| Crystal | Symmetry | System | Theory | Remark | Result |
|---|---|---|---|---|---|
| the aqueous oxidation of the Ge-H bond of Ge(GeH3)(SiH3)2-H (a cluster model of SiGe) by peracetic acid | - | 3 further explicit waters, etchant at 1 mol/L, one-step oxidation | ωB97M-V/C-PCM//B3LYP-D4 | this method missed its lab check; B3LYP-D4 and ωB97M-V disagree, so the saddle may be misplaced; probably too high, as this functional overestimates saddles with a long O-O bond; ωB97M-V's barriers for Ge and SiGe are far above those from measured etch rates | ΔG‡(25 °C, largest rise from reactants or any earlier minimum) 136.4 kJ mol⁻¹; log10 of the Eyring rate constant per bond (s⁻¹) at 25 °C and 1 M etchant -11.1 |
| β-Si3N4(0001) with 6.0 NH2 and 6.0 NH per nm² | - | band of the Hf-N stretch of NH2 bonded to Hf (one mode per cell) at the reacting site after the step N-Hf(NH2)(NMe2)2* + NH3 → N-Hf(NH2)2(NMe2)* + HNMe2 (earlier: Hf(NMe2)4 binds at N-H and loses NMe2 as HNMe2, then NH3 replaces the grafted group's NMe2 with NH2, releasing HNMe2), 1.5 nm² cell | GGA-PBEsol | another conformer than in r2SCAN+rVV10; the product may have lower forms | mean internuclear distance r of the bonds taking part in the stretch 2.095 Å |
| hydrolysis of the Si–N bond in the silicon nitride cluster model SiF$_3$-NHSiH$_3$ by water in aqueous solution | - | 2 further explicit waters, in pure water, associative path | PBE0-D3(BJ)/SMD//B3LYP-D4 | this method missed its lab check; no saddle was found, so a constrained structure stands in for it | relative free energy ΔG of the Si–N bond-breaking transition state TS5 at 25 °C (separated reactants taken as zero) -7.1 kJ mol⁻¹ |
| monoclinic hafnium dioxide | P2$_1$/c | Cu–In defect pair (Cu$_\text{i}$–In$_\text{Hf}$), charge +1, spin 1/2, about C1 symmetry, nucleus: In with 7 O at 2.11 to 2.38 Å and 1 Cu at 2.51 Å, part of the defect, 2.51 Å from the atom with the most spin | HSE | - | indium-115 quadrupole coupling constant eQV_zz/h -109 MHz; EFG asymmetry (V$_{xx}$ − V$_{yy}$)/V$_{zz}$ 0.66; spin density integrated over the atom's Voronoi cell -0.003 electrons; PAW-sphere s spin population of the atom -0.001 electrons; PAW-sphere p spin population of the atom -0.002 electrons; d-orbital spin population in the atom's PAW sphere -0.001 electrons |
| gaseous Ge(vinyl)4 | - | name: tetravinylgermane | G0W0@ωB97X-D3(BJ)//ωB97X-D3(BJ) | not checked against measurements | electron binding energy of occupied level 12, numbered downward from the highest with degenerate levels taken together 23.9 eV; electron binding energy of occupied level 13, numbered downward from the highest with degenerate levels taken together 24.4 eV |
| rutile titania | P4$_2$/mnm | F–Al defect pair (F$_\text{O}$–Al$_\text{Ti}$), charge +1, spin 1/2, about C1 symmetry, nucleus: Ti with 6 O at 1.86 to 2.16 Å, 2.16 Å from the atom with the most spin | r2SCAN on HSE06 geometries | in a test radical the isotropic part was over 25% off the all-electron value | ⁴⁷Ti Fermi contact term a$_{iso}$ 3.95 MHz; ⁴⁷Ti anisotropic hyperfine coupling b (A∥ = a + 2b) -0.21 MHz |
| pristine (111) facet of Ag | - | ordered monolayer of the alcohol C4H10O (R-OH → RO* + ½ H2, R = butyl), 3.97 molecules per nm², 2 per cell | optB88-vdW on rev-vdW-DF2 geometries | not checked against measurements | reaction energy per molecule relative to the uncoated surface and gas-phase molecules (negative = favorable) -0.21 eV |
| CHOH_ads on rhodium (100) | - | - | r2SCAN+rVV10//rev-vdW-DF2 | the same calculation in rev-vdW-DF2 missed its lab check | reaction energy to form it from the gases CH$_4$, H$_2$O and H$_2$ 0.96 eV |
| cubic SrTiO$_3$ (Pm-3m) doped with F on 2.08% of the O sites (1.0×10²¹ cm⁻³) | - | periodic array of neutral dopants, at the undoped r2SCAN lattice, no spin-orbit coupling | LAK on r2SCAN geometries | not checked against measurements; forms that distort the whole host were lower | change in VBM energy due to doping, with the host atom cores as reference -0.059 eV; remaining spectral weight at the top of the valence band 98 %; percentage contribution of fluorine to the valence band maximum (VBM) 0.1 %; doping-induced conduction band edge shift (aligned at the host cores) 0.076 eV; spectral weight P$_{Km}$(k) of the conduction band edge state 99 %; fluorine character of the conduction band edge 0.0 % |
| free-standing wurtzite (P6_3mc) GaN(10$\bar{1}$0) slab with 6 cation layers | - | 2×1 cell, bare, doped with 1 In for Ga per 33 Å² cell, dopants in the outermost cation layer | r2SCAN+rVV10 | this method missed its lab check | ΔE$_{seg}$(In) relative to the middle of the film, < 0 if favorable -0.250 eV per In |
| alpha-gallium(III) nitride | - | B substituting for N (B$_\text{N}$), charge -1, 1 unpaired electron, no free-carrier scattering, 1e20 defects/cm³, averaged over directions | PBEsol (partly with r2SCAN force constants) + T-matrix and Boltzmann transport | the same calculation in r2SCAN missed its lab check on dopants that give free carriers; the defect's scattering is probably a little low; leaves out scattering by the defect's spin or reorientation; the change in the bonds probably reaches beyond the atoms calculated; from a small supercell, whose images affect the defect strongly | κ$_{lat}$ at 300 K with the defect modeled as a pure force-constant perturbation 97.0 W/mK |
| Zn interstitial in a-Ru$_{37}$Ta$_{37}$N$_{26}$ | - | relaxed from the largest voids, mean over sites | r²SCAN | a learned potential made the glass | Bader charge of Zn at its equilibrium site 0.22 e; Bader atomic volume of Zn in the relaxed resting position 12.5 Å^3; local magnetic moment of Zn in the relaxed position 0 Bohr magnetons; relaxed NN distance around Zn 2.17 Å |